PbFCl-type BaFCl(100) surface, film 6.6 angstroms in thickness
functional: PET-MAD-S 1.6 (machine-learned potential)
surface energy: 0.55 J/m²